Computed values

According to r2SCAN+rVV10, adsorbed MoF₆ on TMS-capped α-cristobalite SiO₂(101), 2.4 O-TMS/nm² and 2.4 OH/nm² (adsorbed as the whole molecule, 0.61 per square nanometre) (remark: one of several forms of this termination) has a surface preparation energy (distortion to the adsorption geometry) of 0.09 eV, a deformation energy of the adsorbate of 0.01 eV, an interaction term of the adsorption energy, with adsorbate and surface in their deformed geometries of -0.50 eV and a non-local dispersion part of the adsorption energy of -0.37 eV.
At the r2SCAN+rVV10 level, SOCl₂ on Si(100)-(2×1) with each dimer atom capped by a single Cl (adsorbed as the whole molecule, 0.85 per square nanometre) (remark: at best metastable, as a reacted form is lower in r2SCAN+rVV10) shows a surface preparation energy (distortion to the adsorption geometry) of 0.00 eV, a deformation energy of the adsorbate of 0.00 eV, an interaction term of the adsorption energy, with adsorbate and surface in their deformed geometries of -0.30 eV, a non-local dispersion part of the adsorption energy of -0.19 eV, a ΔZPE_ads of 0.01 eV and a top harmonic vibrational wavenumber of the adsorbate of 1263 cm⁻¹.
According to r2SCAN+rVV10, GaMe3 adsorbed on TiN(111), with a full layer of O in the places of the next N (adsorbed as the whole molecule, 1.08 per square nanometre) (remark: an idealized termination; at best metastable, as a reacted form is lower in r2SCAN+rVV10) has a surface preparation energy (distortion to the adsorption geometry) of 0.02 eV, a deformation energy of the adsorbate of 0.06 eV, an interaction term of the adsorption energy, with adsorbate and surface in their deformed geometries of -0.66 eV and a non-local dispersion part of the adsorption energy of -0.40 eV.
According to r2SCAN+rVV10, BuPO3H2 adsorbed on amorphous HfO2 with 6.7 OH per nm² (adsorbed as the whole molecule, 0.42 per square nanometre) (remark: one small patch, and a learned potential made the glass; at best metastable, as a reacted form is lower in r2SCAN+rVV10) has a surface preparation energy (distortion to the adsorption geometry) of 0.84 eV, a deformation energy of the adsorbate of 0.57 eV, an interaction term of the adsorption energy, with adsorbate and surface in their deformed geometries of -3.46 eV and a non-local dispersion part of the adsorption energy of -0.44 eV.
At the r2SCAN+rVV10 level, (3-aminopropyl)triethoxysilane adsorbed on amorphous Si3N4 with 4.3 NH2 and 4.3 NH per nm² (adsorbed as the whole molecule, 0.43 per square nanometre) (remark: one small patch, and a learned potential made the glass; the surface is metastable, as it has a lower form; a bond of the surface opens) shows a surface preparation energy (distortion to the adsorption geometry) of 2.09 eV, a deformation energy of the adsorbate of 0.39 eV, an interaction term of the adsorption energy, with adsorbate and surface in their deformed geometries of -3.75 eV and a non-local dispersion part of the adsorption energy of -0.64 eV.
According to r2SCAN+rVV10, thiophene adsorbed on hydroxylated α-Al2O3(0001), with 15.3 bridging OH per nm² (coverage 0.73 per nm², intact) has a surface preparation energy (distortion to the adsorption geometry) of 0.02 eV, a deformation energy of the adsorbate of 0.00 eV, an interaction term of the adsorption energy, with adsorbate and surface in their deformed geometries of -0.51 eV and a non-local dispersion part of the adsorption energy of -0.29 eV.
At the r2SCAN+rVV10 level, C₂H₄ on fluorinated rutile TiO₂(110) (5.2 terminal F and 5.2 bridging F per nm²) (adsorbed as the whole molecule, 0.87 per square nanometre) (remark: the surface is metastable, as it has a lower form) shows a surface preparation energy (distortion to the adsorption geometry) of 0.01 eV, a deformation energy of the adsorbate of 0.00 eV, an interaction term of the adsorption energy, with adsorbate and surface in their deformed geometries of -0.24 eV, a non-local dispersion part of the adsorption energy of -0.14 eV, a ΔZPE_ads of 0.02 eV and a top harmonic vibrational wavenumber of the adsorbate of 3221 cm⁻¹.
According to r2SCAN+rVV10, TiCl₄ adsorbate on the clean (110) surface of molybdenum (adsorbed as the whole molecule, 0.89 per square nanometre) (remark: partly dissociated, with a bond stretched by over 18%; at best metastable, as a reacted form is lower in r2SCAN+rVV10) has a surface preparation energy (distortion to the adsorption geometry) of 0.34 eV, a deformation energy of the adsorbate of 3.93 eV, an interaction term of the adsorption energy, with adsorbate and surface in their deformed geometries of -8.23 eV, a non-local dispersion part of the adsorption energy of -0.77 eV, a ΔZPE_ads of 0.00 eV and a top harmonic vibrational wavenumber of the adsorbate of 338 cm⁻¹.